Relaxed structures from a DFT study of Ge on As's site at the As core of the 90° Shockley partial in BAs (F-43m)

They can include metastable forms and reference structures, such as a clean host or a free molecule. Learned potentials proposed many of the starting structures, and made any amorphous part.

The defect in the dipole's cell (As287B288Ge, charge -1), relaxed in r2SCAN:
576
Lattice="16.5858 -16.6472 0.0114 18.557 16.6472 -0.0169 0 0 13.5337" pbc="T T T"
As 17.333 -14.205 0.046
B 19.242 -13.495 0.041
As 13.28 -11.447 0.027
As 19.153 -11.426 0.029
B 15.236 -10.741 0.031
B 21.068 -10.707 0.021
As 9.281 -8.682 0.016
As 15.203 -8.658 0.025
As 21.037 -8.658 0.016
B 11.256 -7.963 0.007
B 17.162 -7.967 0.024
As 17.181 -5.891 0.025
As 22.975 -5.939 0.005
B 24.912 -5.309 0.01
B 7.256 -5.169 0.015
B 13.265 -5.174 0.019
B 19.143 -5.202 0.022
As 24.942 -3.29 0.005
As 30.636 -3.209 0.005
As 7.19 -3.077 0.014
As 13.344 -3.087 0.022
As 19.224 -3.129 0.029
B 3.216 -2.429 0.04
B 15.36 -2.415 0.026
B 21.187 -2.445 0.023
As 21.357 -0.368 0.047
As 15.584 -0.341 0.044
B 17.579 0.349 0.037
As 17.799 2.421 0.026
As 23.717 2.355 -0.007
As 29.962 2.383 0.029
As 6.491 2.489 0.018
As 12.063 2.553 0.031
B 19.79 3.112 0.026
B 31.922 3.118 0.027
B 13.999 3.178 0.016
As 14.076 5.228 0.006
As 19.892 5.189 0.017
B 27.839 5.839 -0.004
B 16.02 5.902 0.011
B 21.875 5.871 0.014
As 16.053 7.962 0.007
As 21.906 7.959 0.011
B 17.994 8.659 0.009
B 23.875 8.655 0.002
As 17.977 10.73 0.011
As 23.859 10.751 0.005
B 14.1 11.382 -0.006
B 19.914 11.431 0.013
As 19.839 13.506 0.021
B 15.934 14.179 0.019
As 32.271 -0.384 0.078
As 2.999 -0.337 0.092
B 23.304 0.294 0.056
B 30.231 0.307 0.095
B 1.008 0.356 0.075
B 6.741 0.394 0.093
B 11.603 0.569 0.308
B 9.951 0.565 1.004
B 26.202 0.293 1.47
As 9.328 2.541 1.535
As 27.796 -3.299 1.605
As 10.305 -3.005 1.601
As 26.733 2.316 1.638
B 7.364 5.968 1.649
As 14.408 -14.215 1.731
B 16.334 -13.501 1.732
As 16.238 -11.428 1.722
As 22.041 -11.397 1.703
B 12.255 -10.782 1.716
B 18.174 -10.73 1.719
As 12.237 -8.67 1.707
As 18.139 -8.659 1.715
As 23.933 -8.649 1.681
B 8.291 -7.963 1.707
B 14.213 -7.968 1.717
B 20.081 -7.961 1.71
B 25.876 -8.002 1.694
As 25.875 -5.973 1.691
As 14.231 -5.874 1.718
As 20.099 -5.896 1.711
As 8.291 -5.838 1.701
B 27.808 -5.323 1.658
B 16.214 -5.194 1.719
B 22.048 -5.216 1.7
B 10.281 -5.123 1.657
As 4.243 -3.103 1.731
As 16.297 -3.114 1.726
As 22.12 -3.148 1.707
B 29.699 -2.586 1.718
B 24.072 -2.486 1.689
B 6.199 -2.364 1.742
B 12.388 -2.353 1.695
B 18.287 -2.427 1.725
As 24.251 -0.399 1.724
B 33.229 0.345 1.738
B 14.696 0.364 1.741
As 14.9 2.44 1.711
As 20.745 2.408 1.722
As 3.641 2.455 1.725
B 28.863 2.982 1.7
B 16.863 3.125 1.715
B 22.782 3.073 1.713
B 5.518 3.195 1.702
B 11.178 3.307 1.691
As 28.828 5.119 1.698
As 16.965 5.196 1.705
As 22.859 5.164 1.704
As 11.204 5.31 1.692
B 24.861 5.833 1.681
B 13.142 5.935 1.692
B 18.927 5.89 1.706
As 13.159 7.971 1.683
As 18.965 7.966 1.702
As 24.878 7.954 1.688
B 15.09 8.656 1.695
B 20.924 8.662 1.701
As 15.072 10.711 1.694
As 20.91 10.746 1.705
B 16.993 11.419 1.701
B 22.863 11.457 1.701
As 16.918 13.486 1.708
B 18.829 14.199 1.71
As 18.616 16.291 1.723
As 18.483 -0.353 1.752
As 12.73 -0.283 1.779
B 20.483 0.338 1.754
B 3.964 0.376 1.795
As 29.483 -0.559 1.87
As 6.033 -0.266 1.887
As 27.204 -0.581 2.998
As 9.847 -0.237 3.041
B 26.911 -2.582 3.298
B 9.406 -2.298 3.302
B 8.35 3.277 3.257
As 8.332 5.298 3.318
As 17.328 -14.204 3.427
B 19.241 -13.491 3.424
As 13.287 -11.445 3.407
As 19.154 -11.423 3.411
B 15.239 -10.74 3.411
B 21.075 -10.715 3.401
As 9.281 -8.678 3.397
As 15.206 -8.659 3.407
As 21.045 -8.656 3.398
B 11.251 -7.951 3.392
B 17.164 -7.967 3.406
B 22.98 -7.965 3.379
As 17.184 -5.891 3.406
As 22.99 -5.916 3.388
As 11.258 -5.833 3.378
B 24.935 -5.26 3.38
B 13.253 -5.159 3.409
B 19.146 -5.201 3.404
B 7.309 -5.11 3.403
As 24.967 -3.207 3.373
As 30.643 -3.223 3.417
As 13.31 -3.063 3.421
As 19.231 -3.128 3.409
As 7.298 -2.973 3.403
B 3.195 -2.433 3.417
B 15.339 -2.408 3.421
B 21.202 -2.449 3.407
As 32.358 -0.376 3.443
As 2.961 -0.341 3.442
B 0.974 0.355 3.433
B 17.545 0.352 3.442
As 17.793 2.424 3.41
As 23.754 2.371 3.429
As 29.996 2.374 3.388
As 12.027 2.482 3.38
As 6.47 2.557 3.407
B 25.826 3.024 3.371
B 13.977 3.141 3.398
B 19.785 3.118 3.405
B 31.937 3.125 3.394
As 25.847 5.136 3.385
As 14.064 5.206 3.386
As 19.892 5.195 3.397
B 27.84 5.846 3.387
B 16.013 5.89 3.394
B 21.878 5.88 3.392
B 10.252 5.967 3.376
As 10.253 7.989 3.378
As 16.047 7.955 3.388
As 21.914 7.971 3.39
B 12.194 8.641 3.371
B 17.989 8.654 3.394
B 23.89 8.674 3.381
As 12.185 10.676 3.355
As 17.971 10.727 3.394
As 23.887 10.785 3.386
B 14.106 11.375 3.395
B 19.907 11.428 3.396
As 19.827 13.504 3.4
B 15.944 14.179 3.403
As 21.432 -0.378 3.455
As 15.545 -0.334 3.461
B 23.48 0.302 3.471
B 30.414 0.301 3.465
B 11.791 0.396 3.455
B 6.926 0.562 3.709
B 8.57 0.557 4.416
B 27.531 0.3 4.853
As 9.189 2.522 4.936
As 27.798 -3.273 5.016
As 26.986 2.345 5.008
B 7.372 5.956 5.034
As 14.394 -14.218 5.12
B 16.327 -13.507 5.118
As 16.233 -11.433 5.107
As 22.039 -11.388 5.1
B 12.281 -10.75 5.095
B 18.17 -10.735 5.104
As 12.252 -8.654 5.086
As 18.134 -8.664 5.098
As 23.938 -8.652 5.065
B 8.289 -7.966 5.09
B 14.222 -7.96 5.096
B 20.075 -7.971 5.092
B 25.875 -7.986 5.073
As 25.874 -5.955 5.072
As 14.239 -5.873 5.095
As 20.089 -5.911 5.094
As 8.29 -5.844 5.091
B 27.81 -5.305 5.051
B 16.22 -5.194 5.098
B 22.033 -5.241 5.086
B 10.275 -5.125 5.075
As 22.084 -3.191 5.096
As 4.223 -3.121 5.098
As 16.307 -3.117 5.102
As 10.292 -3.005 5.052
B 24.025 -2.578 5.1
B 29.662 -2.507 5.093
B 6.158 -2.368 5.094
B 18.295 -2.426 5.101
B 12.338 -2.348 5.133
As 18.494 -0.352 5.111
As 29.48 -0.412 5.128
B 20.473 0.344 5.114
B 33.224 0.345 5.149
B 3.845 0.372 5.142
As 14.885 2.439 5.102
As 20.732 2.416 5.096
As 3.638 2.461 5.105
B 16.859 3.12 5.099
B 22.751 3.096 5.09
B 28.954 3.084 5.075
B 5.522 3.215 5.103
B 11.128 3.177 5.067
As 11.176 5.236 5.064
As 16.963 5.195 5.089
As 22.848 5.18 5.085
As 28.878 5.173 5.076
B 13.122 5.899 5.073
B 18.928 5.886 5.089
B 24.846 5.86 5.064
As 13.148 7.948 5.064
As 18.965 7.962 5.085
As 24.871 7.966 5.073
B 15.086 8.637 5.08
B 20.923 8.655 5.084
As 15.074 10.692 5.08
As 20.905 10.738 5.084
B 16.993 11.416 5.087
B 22.856 11.444 5.08
As 16.924 13.489 5.095
B 18.837 14.2 5.1
As 18.632 16.292 5.133
As 24.225 -0.564 5.247
As 5.798 -0.286 5.187
B 14.578 0.371 5.165
As 12.497 -0.259 5.256
As 26.513 -0.592 6.369
As 8.674 -0.266 6.42
B 26.828 -2.595 6.671
B 9.135 -2.328 6.676
B 25.815 3.006 6.696
B 8.346 3.258 6.67
As 25.843 5.127 6.731
As 8.322 5.285 6.722
B 12.194 8.632 6.749
As 12.188 10.667 6.732
As 17.335 -14.205 6.813
B 19.243 -13.495 6.807
As 13.282 -11.447 6.794
As 19.154 -11.425 6.796
B 15.236 -10.741 6.798
B 21.069 -10.707 6.788
As 9.281 -8.682 6.782
As 15.203 -8.658 6.791
As 21.038 -8.657 6.784
B 11.255 -7.964 6.774
B 17.162 -7.967 6.791
B 22.97 -7.978 6.763
As 11.271 -5.855 6.759
As 17.18 -5.891 6.792
As 22.975 -5.94 6.773
B 24.916 -5.314 6.777
B 7.256 -5.169 6.782
B 13.265 -5.175 6.786
B 19.143 -5.203 6.789
As 24.93 -3.296 6.777
As 30.64 -3.211 6.774
As 7.189 -3.077 6.781
As 13.344 -3.088 6.789
As 19.222 -3.131 6.796
B 3.216 -2.429 6.807
B 15.359 -2.415 6.793
B 21.187 -2.446 6.791
As 21.348 -0.37 6.815
As 32.278 -0.384 6.846
As 15.582 -0.341 6.81
B 17.576 0.349 6.804
B 23.303 0.301 6.838
B 1.01 0.356 6.84
As 17.798 2.421 6.793
As 23.714 2.361 6.761
As 29.967 2.381 6.796
As 6.491 2.489 6.785
As 12.063 2.553 6.798
B 19.789 3.113 6.793
B 31.926 3.118 6.794
B 14 3.177 6.783
As 14.076 5.227 6.773
As 19.891 5.19 6.784
B 27.839 5.838 6.763
B 16.02 5.902 6.778
B 21.874 5.872 6.781
B 10.249 5.95 6.751
As 10.251 7.982 6.751
As 16.053 7.961 6.774
As 21.906 7.96 6.778
B 17.994 8.659 6.776
B 23.874 8.656 6.769
As 17.977 10.73 6.778
As 23.858 10.752 6.773
B 14.102 11.38 6.761
B 19.915 11.431 6.779
As 19.84 13.506 6.788
B 15.937 14.179 6.785
As 3 -0.337 6.859
B 30.241 0.306 6.866
B 6.74 0.394 6.86
B 11.603 0.569 7.075
B 9.951 0.565 7.771
B 26.196 0.278 8.244
As 9.327 2.541 8.302
As 23.933 -8.648 8.449
B 27.806 -5.319 8.419
B 10.281 -5.123 8.424
As 27.8 -3.291 8.382
As 10.305 -3.005 8.367
As 26.737 2.311 8.399
B 24.86 5.834 8.449
B 7.364 5.968 8.416
As 13.16 7.97 8.449
As 14.41 -14.215 8.498
B 16.335 -13.501 8.498
As 16.238 -11.428 8.489
As 22.042 -11.396 8.47
B 12.256 -10.783 8.482
B 18.174 -10.73 8.486
As 12.237 -8.671 8.473
As 18.139 -8.659 8.482
B 8.291 -7.963 8.474
B 14.213 -7.968 8.484
B 20.081 -7.961 8.477
B 25.876 -8.002 8.461
As 25.875 -5.974 8.461
As 14.231 -5.874 8.485
As 20.098 -5.897 8.479
As 8.291 -5.838 8.468
B 16.214 -5.194 8.486
B 22.048 -5.218 8.468
As 22.115 -3.151 8.478
As 4.243 -3.102 8.499
As 16.296 -3.114 8.493
B 29.704 -2.582 8.483
B 24.068 -2.491 8.462
B 6.199 -2.364 8.509
B 12.388 -2.353 8.462
B 18.285 -2.427 8.492
As 18.48 -0.353 8.516
As 24.236 -0.407 8.503
As 12.729 -0.283 8.546
B 20.479 0.338 8.526
B 33.235 0.346 8.504
B 14.695 0.364 8.508
As 14.9 2.44 8.478
As 20.743 2.408 8.489
As 3.641 2.455 8.492
B 28.872 2.979 8.467
B 16.863 3.125 8.482
B 22.782 3.073 8.485
B 5.518 3.195 8.469
B 11.178 3.307 8.458
As 28.828 5.118 8.465
As 16.965 5.196 8.472
As 22.858 5.165 8.472
As 11.205 5.31 8.459
B 13.143 5.934 8.459
B 18.927 5.89 8.473
As 18.965 7.966 8.469
As 24.877 7.955 8.455
B 15.091 8.656 8.462
B 20.924 8.662 8.469
As 15.073 10.711 8.461
As 20.91 10.746 8.472
B 16.994 11.418 8.468
B 22.863 11.457 8.469
As 16.92 13.486 8.475
B 18.83 14.199 8.476
As 18.619 16.291 8.489
As 29.489 -0.555 8.635
B 3.964 0.376 8.562
As 6.033 -0.266 8.653
As 27.216 -0.581 9.778
As 9.847 -0.237 9.808
B 8.35 3.277 10.024
B 22.98 -7.965 10.147
As 11.258 -5.833 10.144
B 24.936 -5.258 10.148
B 26.912 -2.582 10.071
B 9.406 -2.298 10.069
As 12.027 2.482 10.147
B 25.825 3.014 10.139
As 25.847 5.131 10.148
As 8.332 5.298 10.085
B 10.252 5.967 10.143
As 10.253 7.989 10.145
B 12.194 8.642 10.134
B 23.89 8.673 10.148
As 12.186 10.677 10.12
As 17.328 -14.204 10.195
B 19.241 -13.491 10.191
As 13.288 -11.445 10.175
As 19.154 -11.423 10.178
B 15.24 -10.739 10.177
B 21.075 -10.715 10.168
As 9.281 -8.679 10.164
As 15.206 -8.658 10.174
As 21.045 -8.656 10.165
B 11.251 -7.951 10.159
B 17.163 -7.967 10.173
As 17.184 -5.891 10.173
As 22.99 -5.915 10.157
B 13.253 -5.159 10.176
B 19.146 -5.201 10.171
B 7.309 -5.11 10.171
As 24.967 -3.205 10.15
As 30.643 -3.222 10.186
As 13.31 -3.063 10.187
As 19.231 -3.127 10.176
As 7.298 -2.973 10.17
B 3.195 -2.432 10.184
B 15.339 -2.408 10.188
B 21.2 -2.447 10.177
As 21.435 -0.375 10.217
As 32.362 -0.376 10.207
As 2.961 -0.341 10.21
As 15.546 -0.334 10.228
B 30.423 0.302 10.229
B 0.974 0.354 10.2
B 11.791 0.396 10.222
B 17.546 0.352 10.209
As 17.794 2.424 10.177
As 23.752 2.363 10.197
As 29.999 2.373 10.157
As 6.47 2.557 10.174
B 13.977 3.141 10.165
B 19.785 3.118 10.173
B 31.938 3.125 10.16
As 14.064 5.206 10.153
As 19.892 5.195 10.164
B 27.84 5.845 10.154
B 16.013 5.89 10.161
B 21.878 5.88 10.16
As 16.047 7.955 10.156
As 21.914 7.971 10.157
B 17.989 8.654 10.161
As 17.971 10.727 10.161
As 23.887 10.785 10.153
B 14.107 11.376 10.161
B 19.907 11.428 10.163
As 19.827 13.504 10.168
B 15.944 14.179 10.169
B 23.472 0.29 10.261
B 6.926 0.562 10.476
B 8.57 0.557 11.183
B 27.532 0.315 11.606
As 9.189 2.522 11.703
As 23.937 -8.651 11.832
B 25.874 -7.984 11.84
As 25.875 -5.953 11.841
B 27.813 -5.307 11.813
B 10.275 -5.125 11.842
As 27.794 -3.277 11.794
As 10.292 -3.005 11.819
As 26.993 2.342 11.769
B 28.952 3.089 11.84
B 11.128 3.177 11.833
As 11.176 5.236 11.831
As 28.881 5.175 11.844
B 13.121 5.9 11.839
B 24.846 5.857 11.83
B 7.371 5.956 11.801
As 13.147 7.95 11.83
As 24.872 7.964 11.839
B 15.085 8.638 11.847
As 15.073 10.693 11.847
B 22.856 11.444 11.847
As 14.392 -14.219 11.888
B 16.326 -13.507 11.886
As 16.233 -11.433 11.873
As 22.039 -11.388 11.867
B 12.281 -10.747 11.862
B 18.17 -10.735 11.871
As 12.253 -8.653 11.853
As 18.134 -8.665 11.865
B 8.289 -7.967 11.856
B 14.222 -7.959 11.863
B 20.074 -7.971 11.859
As 14.239 -5.872 11.862
As 20.089 -5.911 11.86
As 8.29 -5.844 11.858
B 16.22 -5.193 11.865
B 22.03 -5.239 11.853
As 22.09 -3.189 11.862
As 4.223 -3.121 11.865
As 16.307 -3.117 11.869
B 24.02 -2.565 11.87
B 29.657 -2.504 11.857
B 6.158 -2.368 11.861
B 18.294 -2.426 11.868
B 12.339 -2.348 11.901
As 18.497 -0.352 11.877
As 29.473 -0.407 11.884
B 20.475 0.343 11.88
B 33.222 0.344 11.916
B 3.845 0.372 11.909
B 14.579 0.371 11.932
As 14.885 2.439 11.869
As 20.733 2.414 11.863
As 3.637 2.461 11.872
B 16.859 3.12 11.866
B 22.752 3.095 11.858
B 5.522 3.215 11.87
As 16.963 5.195 11.856
As 22.849 5.177 11.851
B 18.928 5.886 11.857
As 18.965 7.962 11.852
B 20.923 8.655 11.851
As 20.905 10.738 11.851
B 16.992 11.416 11.854
As 16.922 13.489 11.862
B 18.836 14.2 11.867
As 18.631 16.292 11.9
As 24.282 -0.55 12.011
As 5.798 -0.286 11.954
As 12.498 -0.259 12.024
Ge 26.553 -0.585 13.146
As 8.674 -0.266 13.187
B 26.835 -2.597 13.444
B 9.135 -2.328 13.443
B 8.346 3.258 13.437
B 22.969 -7.977 13.53
As 11.272 -5.855 13.526
B 25.818 3.004 13.46
As 25.844 5.124 13.497
As 8.322 5.286 13.488
B 10.249 5.951 13.518
As 10.25 7.983 13.517
B 12.194 8.633 13.516
As 12.186 10.667 13.498
